Calculated properties

When triclinic CaTiSiGeO7 [P1, triclinic] is calculated with HSE, the ΔEf is -2.80 eV/atom.
When WRuCoAl9 [R3] is calculated with DFT-LDA (remark: doubtful: it includes the strain energy of another functional's geometry), the ΔEf is -0.25 eV/atom.
When tetragonal Fe2Ni3Cu [P4/mmm, tetragonal] (+1.5% biaxial strain parallel to (110), zero out-of-plane strain) is calculated with r²SCAN, the DOS near EF (about ±0.2 eV) is 0.639 states/eV per atom, the spin polarization near EF is -57.89 % and the highest spin magnetic moment among all atomic sites is 2.913 Bohr magnetons.
We ran HSE on chalcopyrite CuAlSe2 (+0.5% uniaxial strain parallel to [001]) and found that its mean lateral strain ε_lat is -0.205 %.
We ran r²SCAN on trigonal Ga3NP2 [P3m1, trigonal] and found that its average volume per atom is 17.2 Å³ per atom.
We ran PET-OMat-S (machine-learned potential) on tetragonal BaLa2MgS5 [I4/mcm, tetragonal] and found that its ΔEf is -2.01 eV/atom.
When orthorhombic CuMoO4 [Cmcm, orthorhombic] is calculated with HSE, the computed VBM–CBM gap is 3.36 eV.
When tetragonal ordered Mg0.4Cd0.2Zn0.4S [I-4m2, tetragonal] is calculated with LMBJ, the hole effective mass mh* harmonically averaged over directions is 1.198 m_0.
When rhombohedral ordered Cd0.2Zn0.8Se0.8Te0.2 [R3m, rhombohedral] is calculated with r²SCAN, the average volume per atom is 25.0 Å³ per atom.
When CaLu2O4 [Fd-3m] is calculated with r²SCAN, the Poisson's ratio (Voigt–Reuss–Hill average) is 0.324, the longitudinal wave speed cL in a polycrystal is 5.226 km s⁻¹, the polycrystalline shear wave velocity is 2.668 km s⁻¹ and the Debye temperature from elastic constants is 360.1 K.
When monoclinic Ag3Rh3Ni6Al4 [Cm, monoclinic] is calculated with GGA-PBEsol, the minimum optical phonon frequency ω_min at the Γ point (imaginary modes negative) is 81.66 cm^-1.
When rhombohedral Nb5C4N [R-3m, rhombohedral] is calculated with r²SCAN+SOC, the DOS near EF (about ±0.2 eV) is 0.372 states/eV per atom.
When cubic NbFe3Te4 [P-43m, cubic] is calculated with GGA-PBEsol, the average volume per atom is 24.5 Å³ per atom.
When Sc6TeO12 [R-3] is calculated with r²SCAN, the computed VBM–CBM gap is 4.26 eV.
When La2PdZnO6 [R-3] is calculated with PBEsol+DMFT, the largest long-lived d-shell local moment in the paramagnetic state is 0.000 Bohr magnetons and the max. d-shell μ_inst is 1.107 Bohr magnetons.
We ran GGA-PBEsol on triclinic GaAlSTeSe [P1, triclinic] (-1.5% biaxial strain parallel to (100), zero out-of-plane strain) and found that its hole effective mass mh* harmonically averaged over directions is 0.462 m_0, its median photon energy of the optical transitions is 4.778 eV, its E(ε) − E(0) is 3.433 meV atom⁻¹ and its average in-plane normal stress (+ tensile, − compressive) is -1.296 GPa.